{"compound": "OH-terminated α-quartz SiO₂(0001) with 9.7 OH nm⁻² as geminal silanols", "system": "C atom (in C6H20AlN3; bonded to 3 H and N; C-N 1.45 Å) of reacted Al(NMe2)3 (turned into C6H20AlN3 (with H2 from the slab, on O)), surface coverage 0.70 nm⁻²", "method": "HSE06 ΔSCF on r²SCAN+rVV10 geometries", "remark": "not checked against measurements; other products may be lower", "C 1s core-level shift (CLS) with respect to carbon bonded to 3 H and one N in the free tris(dimethylamido)aluminium molecule [eV]": 0.15}
{"compound": "surface-hydroxylated (0001) α-Al₂O₃ (areal density of bridging OH = 15.3 nm⁻²)", "system": "C atom (bonded to H and 2 C; one of 6 alike) of intact adsorbed Mg(EtCp)2, surface coverage 0.73 nm⁻²", "method": "r²SCAN ΔSCF on r²SCAN+rVV10 geometries", "remark": "not checked against measurements; partly dissociated, with a bond stretched by over 18%", "core-level C 1s binding-energy shift (relative to C bonded to H, 2 C and Mg in gaseous Mg(EtCp)2, a mean over 6 such atoms) [eV]": -2.93, "initial-state part of the C 1s shift (relative to C bonded to H, 2 C and Mg in gaseous Mg(EtCp)2, a mean over 6 such atoms) [eV]": -1.99, "final-state (screening) part of the C 1s shift (relative to C bonded to H, 2 C and Mg in gaseous Mg(EtCp)2, a mean over 6 such atoms) [eV]": -0.94}
{"compound": "Mo(110)-(2×1)-O (θ = 1/2, 3-fold hollow sites)", "system": "C atom (bonded to H, N and 2 C; one of 2 alike) of intact adsorbed SiH3(NiPr2), surface coverage 0.89 nm⁻²", "method": "RPBE ΔSCF on r²SCAN+rVV10 geometries", "remark": "not checked against measurements; at best metastable, as a reacted form is lower; the hole is probably overscreened in this small cell", "core-level C 1s binding-energy shift (relative to C bonded to H, N and 2 C in gaseous SiH3(NiPr2), after adding the adsorbate-free surface's work function) [eV]": -0.18}
{"compound": "fluorinated m-HfO₂(1̄11) at a coverage of 18.3 F atoms nm⁻²", "system": "C atom (bonded to O and Co; C-O 1.14 Å, C-Co 1.73 Å) of intact adsorbed CoCp(CO)2, surface coverage 0.76 nm⁻²", "method": "PBEsol ΔSCF on r²SCAN+rVV10 geometries", "remark": "not checked against measurements; the surface is metastable, as it has a lower form; a bond of the surface opens", "core-level C 1s binding-energy shift (relative to C bonded to O and Co in gaseous CoCp(CO)2) [eV]": 0.33}
{"compound": "TiN(111) slab capped by a complete O plane in place of the next N plane, with one O–H bond per three capping O atoms", "system": "C atom (in C12H35HfN4; bonded to 2 H, N and C; one of 4 alike) of reacted Hf(NEtMe)4 (turned into C12H35HfN4 (with H3 from the slab, on O)), surface coverage 0.62 nm⁻²", "method": "PBEsol ΔSCF on r²SCAN+rVV10 geometries", "remark": "not checked against measurements; an idealized termination; other products may be lower; the hole is probably overscreened in this small cell", "core-level C 1s binding-energy shift (relative to C bonded to 2 H, N and C in gaseous Hf(NEtMe)4, after adding the adsorbate-free surface's work function) [eV]": -0.09}
{"compound": "Ru(0001), with a quarter layer of O in hcp hollows (2×2)", "system": "C atom (bonded to H and 2 C, and to Ru of the surface; C-C 1.44 to 1.45 Å, C-surface Ru 2.40 Å) of intact adsorbed CpH, coverage 0.99 per nm²", "method": "r²SCAN ΔSCF on r²SCAN+rVV10 geometries", "remark": "not checked against measurements; a bond of the surface opens", "core-level C 1s binding-energy shift (relative to C bonded to H and 2 C in gaseous CpH, 1.35 and 1.46 Å from its heavy neighbours, after adding the adsorbate-free surface's work function) [eV]": -0.80, "initial-state part of the C 1s shift (relative to C bonded to H and 2 C in gaseous CpH, 1.35 and 1.46 Å from its heavy neighbours, after adding the adsorbate-free surface's work function) [eV]": 2.39, "final-state (screening) part of the C 1s shift (relative to C bonded to H and 2 C in gaseous CpH, 1.35 and 1.46 Å from its heavy neighbours, after adding the adsorbate-free surface's work function) [eV]": -3.19}
{"compound": "hydroxylated (1̄11) face of monoclinic-phase ZrO₂ bearing 4.5 bridging OH groups per square nanometer", "system": "C atom (bonded to 3 H and Si; one of 3 alike) of intact adsorbed SiMe3(OMe), surface coverage 0.75 nm⁻²", "method": "r²SCAN ΔSCF on r²SCAN+rVV10 geometries", "remark": "not checked against measurements; a bond of the surface opens", "shift of the C 1s binding energy relative to C bonded to 3 H and Si in gaseous SiMe3(OMe) [eV]": -0.26, "initial-state part of the C 1s shift (relative to C bonded to 3 H and Si in gaseous SiMe3(OMe)) [eV]": 0.60, "final-state (screening) part of the C 1s shift (relative to C bonded to 3 H and Si in gaseous SiMe3(OMe)) [eV]": -0.86}
{"compound": "hydroxylated hexagonal La2O3(0001), with 10.0 OH per nm²", "system": "C atom (in C7H12HfNO; bonded to H, 2 C and Hf; one of 5 alike) of the adsorbed product of the step O-Hf(C5H5)(NMe2)2* + H2O → O-Hf(C5H5)(NMe2)(OH)* + HNMe2 (earlier: HfCp(NMe2)3 binds at O-H and loses NMe2 as HNMe2), coverage 0.83 per nm²", "method": "HSE06 ΔSCF on r²SCAN+rVV10 geometries", "remark": "not checked against measurements; one of several forms of this termination; the surface is metastable, as it has a lower form; the product may have lower forms; a little less sure, as it converged slowly", "C 1s ΔBE relative to C bound to H, 2 C and Hf in gaseous CpHf[N(CH3)2]3 [eV]": -1.56}